Simulation summary

At the r2SCAN with HSE06 band edges level, Li on top of CdSe (10-10) (remark: this method failed a lab check: a barrier's change between two contacts on one III–V crystal; this method failed a lab check: a barrier's change between two nitrides or other such compounds on Si or Ge) shows an E_c − E_F at the interface of -0.706 eV and an E_F − E_v at the interface of 2.12 eV.
According to r2SCAN+rVV10 with HSE06 band edges, P6/mmm MgB2(0001) on R3m InSe(0001) (remark: this method failed a lab check: a barrier's change between two metals on one substrate) has an E_c − E_F at the interface of 0.845 eV and an E_F − E_v at the interface of 0.278 eV.
According to r2SCAN+rVV10 with HSE06 band edges, the Na (110)–rock salt-structured SrO (001) interface has an E_c − E_F at the interface of 1.19 eV.
According to r2SCAN+rVV10 with HSE06 band edges, a film of cubic LaZn (110) on cubic HoAuSn (110) (remark: this method failed a lab check: a barrier's change between two metals on one substrate; 4f levels left out) has an E_c − E_F at the interface of 0.142 eV and an E_F − E_v at the interface of -0.102 eV.
At the r2SCAN with HSE06 band edges level, ZrSi on top of AlAs (001) (remark: this method failed a lab check: a barrier's change between two contacts on one III–V crystal; this method failed a lab check: a barrier's change between two nitrides or other such compounds on Si or Ge) shows an E_c − E_F at the interface of 0.759 eV and an E_F − E_v at the interface of 1.23 eV.
According to r2SCAN+rVV10 with HSE06 band edges, a film of cubic HfN (100) on cubic GaP (110) (remark: this method failed a lab check: a barrier's change between two metals on one substrate) has an E_c − E_F at the interface of 1.52 eV and an E_F − E_v at the interface of 0.694 eV.
At the r2SCAN+rVV10 with HSE06 band edges level, a film of cubic Au (111) on rhombohedral TeO3 (01-12), lattice match 4 (remark: this method failed a lab check: a barrier's change between two metals on one substrate) shows an E_c − E_F at the interface of 0.889 eV and an E_F − E_v at the interface of 2.26 eV.
At the r2SCAN with HSE06 band edges level, Y on top of ZnTe (110) (remark: this method failed a lab check: a barrier's change between two contacts on one III–V crystal; this method failed a lab check: a barrier's change between two nitrides or other such compounds on Si or Ge) shows an E_c − E_F at the interface of 0.660 eV and an E_F − E_v at the interface of 1.30 eV.